DFT results

Task: estimate the rev-vdW-DF2 result for Ge5 Si1 (10-10) (space group P-62m) (H-terminated 11.9 Å slab).
Answer: electron affinity 3.68 eV

Q: What does HSE give for S on the Se site in c-sodium tetraselenophosphate (on 1 of 16 sublattice sites)?
A: The substitution energy is -0.25 eV.

Task: estimate the BEEF-vdW result for Pt1 Y5 Zn4 (space group P4/mmm).
Answer: calculated band gap 0.00 eV

Task: estimate the GGA-PBEsol result for Cu2 Ni3 Ru2 (space group R3m).
Answer: lattice constant a 2.577 Å, lattice constant c 42.86 Å, density 10.21 g/cm³, mean distance to the nearest neighbour 2.495 Å and shortest distance between two atoms 2.449 Å

Q: What does HSEsol give for Be1 Se2 Zn1 (space group Pmn21)?
A: The calculated band gap is 3.25 eV.

Task: estimate the HSEsol result for Cl1 Cs1 H1 O1 Rb1 (010) (space group Cm) (6.5 Å thick layer).
Answer: calculated band gap 3.86 eV

Q: What does mBEEF give for the (110) surface of MgZrPdCu (space group F-43m) (13.6 Å film)?
A: The calculated band gap is 0.00 eV.

Task: estimate the HISS result for the (010) surface of TiCoNi2Al2 (space group Cmmm) (12.4 Å film).
Answer: density of states within about 0.2 eV of the Fermi level 0.269 states/eV per atom

Q: What does LDA give for LiAuP2 (space group C2/m) (remark: doubtful: it includes the strain energy of another functional's geometry)?
A: The energy of formation is -0.25 eV per atom.

Q: What does WC give for Zr4PdAu (space group P4/mmm)?
A: The density of states within about 0.4 eV of the Fermi level is 0.675 states/eV per atom.

Task: estimate the PET-OMAD-S (machine-learned potential) result for Hf1 Pt2 Si2 Ta1 (space group Pmn21).
Answer: transverse speed of sound in a polycrystal 2.428 km/s and elastic Debye temperature 325.9 K

Task: estimate the HSE03 result for hexagonal palladium monotelluride (10-10) (3.6 Å thick layer).
Answer: work function 4.89 eV

Q: What does HSE12s give for a neutral Se vacancy in a sheet of Mg2SeI2 (35-atom cell)?
A: The calculated gap between filled and empty levels is 1.724 eV.

Q: What does HLE17 give for cadmium diarsenide (space group I4122)?
A: The calculated widest gap near the Fermi level is 0.570 eV and the calculated gap between filled and empty levels is 0.570 eV.
Experimentally, it has a band gap of 1.0 eV (tetragonal).

Task: estimate the TASK result for Cd2 S3 Se1 Zn2 (space group Amm2).
Answer: calculated widest gap near the Fermi level 2.577 eV and calculated gap between filled and empty levels 2.577 eV

Task: estimate the r²SCAN result for Co2 Fe3 Ni3 (space group P4mm) (remark: without LO-TO splitting).
Answer: top optical phonon 313 cm⁻¹

Q: What does r2SCAN-L give for Al2 Co1 Ru1 (space group P4/mmm)?
A: The density of states within about 0.4 eV of the Fermi level is 0.656 states/eV per atom.

Task: estimate the r²SCAN result for Cu4 Hg1 P2 (space group C2/m) (remark: doubtful: the cells may differ in a second way, such as a distortion that only some of them made, so their differences needn't come from the stated change).
Answer: density of states within about 0.4 eV of the Fermi level 0.407 states/eV per atom

Q: What does rigid-ion Morse (force field) give for SrMgZn3O5 (space group Cm)?
A: The elastic Debye temperature is 498.7 K.

Task: estimate the HSE result for a neutral Zn vacancy in Au3 Ba4 Zn1 (space group Pmm2) (supercell size: 32 atoms, reference: pure elements) (remark: doubtful: it includes the strain energy of another functional's geometry).
Answer: defect formation energy 0.34 eV

Task: estimate the r2SCAN+D3(BJ)-ATM result for a neutral Ga vacancy in Al1 As1 Ga1 N1 (space group P2221) (supercell size: 32 atoms, reference: pure elements).
Answer: defect formation energy 1.23 eV

Task: estimate the r2SCAN+D3(BJ)-ATM result for Cu3 La3 Pd1 (space group C2).
Answer: density of states within about 0.4 eV of the Fermi level 0.789 states/eV per atom

Q: What does optB88-vdW give for C2 Nb2 V1 (001) (space group C2/m) (11.0 Å thick layer) (remark: doubtful: it includes the strain energy of another functional's geometry)?
A: The surface energy is 2.78 J/m².

Q: What does GGA-PBEsol give for Cu1 P2 Zr1 (space group P4/nmm)?
A: The lowest optical phonon at the zone centre (negative if imaginary) is 92.99 cm⁻¹.

Q: What does LDA give for Rb1 Sb2 Tl1 Zn2 (11-20) (space group P-3m1) (9.0 Å thick layer)?
A: The ionization potential is 3.98 eV.

Q: What does r2SCAN+D3(BJ) give for Bi on the Y site (12-fold site) in Si3 Y1 (space group I4/mmm) (on 1 of 8 sublattice sites)?
A: The density of states within about 0.4 eV of the Fermi level is 0.355 states/eV per atom.

Q: What does GGA-PBEsol give for Ba1 In1 Sr1 Zn6 (space group P3m1)?
A: The density of states within about 0.4 eV of the Fermi level is 0.483 states/eV per atom, the shear modulus (Hill average) is 14.52 GPa, the Young's modulus (Hill average) is 39.58 GPa, the highest zone-centre vibration of the computed cell is 165.5 cm⁻¹, the Poisson's ratio (Hill average) is 0.363 and the longitudinal speed of sound in a polycrystal is 3.262 km/s.

Q: What does HSEsol+SOC give for the (100) surface of MgAuCu2 (space group I4/mmm) (5.8 Å film) (remark: doubtful: the k-mesh, or the interpolation on it, may be too coarse)?
A: The work function is 4.25 eV.

Task: estimate the GGA-PBEsol result for Mn1 Ti1 V1 W1 (110) (space group F-43m) (10.6 Å thick layer).
Answer: surface energy 2.87 J/m²

Task: estimate the GGA-PBEsol result for Co1 Fe1 Mn1 Ni1 (11-20) (space group P3m1) (6.1 Å thick layer) (remark: doubtful).
Answer: calculated band gap 0.00 eV

Task: estimate the HSE result for Sn on the Al site in Al1 As1 Ga3 P3 (space group Pm) (on 1 of 4 sublattice sites).
Answer: calculated widest gap near the Fermi level 1.756 eV and calculated gap between filled and empty levels 0.000 eV

Task: estimate the BEEF-vdW result for Co1 Ga1 Ge1 (100) (space group P4/nmm) (9.8 Å thick layer).
Answer: net moment 0.00 μB per atom